First-principles data

HfSiSe (hafnium silicon selenide) (space group P4/nmm) by r²SCAN (remark: without LO-TO splitting) → highest zone-center phonon frequency 342 cm-1